Computed values

1. Ru(0001) slab with an ordered (2×2) overlayer of O adatoms in threefold hcp positions (¼ monolayer), C atom (bonded to 3 H and Al; one of 2 alike) of intact adsorbed AlMe2(OiPr), coverage 0.99 per nm²: PBEsol ΔSCF on r2SCAN+rVV10 geometries (remark: its lab check passed, but had no case like this) C 1s XPS peak position on a Fermi-referenced binding-energy scale calibrated with one measured line 282.78 eV